DFT results

crystal; system; functional; remark; result
CO overlayer on Ir(100); 1.19 nm² cell; r2SCAN+rVV10//rev-vdW-DF2; -; coverage-averaged adsorption energy at 13.4/nm², per adsorbate, negative when stable -2.17 eV
NO adlayer on the Al-terminated Ni2Al3(10-11) surface; 1.21 nm² cell; optB88-vdW//rev-vdW-DF2; "not checked against measurements; at best metastable in rev-vdW-DF2; lies above a mixture of thinner and denser layers in rev-vdW-DF2"; coverage-averaged adsorption energy at 8.3/nm², per adsorbate, negative when stable -3.80 eV